According to DD-PBE0 on HSE06 geometries, a niobium–zirconium defect pair (Nb_Hf–Zr_Hf) in baddeleyite-type HfO2 (charge 0, spin 1/2, about C1 symmetry, nucleus: O with 1 Nb at 2.04 Å, 1 Zr at 2.04 Å and 1 Hf at 2.14 Å, 2.04 Å from the atom with the most spin) has an isotropic ¹⁷O hyperfine constant A_iso of 3.00 MHz, an anisotropic ¹⁷O hyperfine coupling constant b (A∥ = a + 2b) of -3.78 MHz and a local spin population from Voronoi analysis of 0.033 electrons.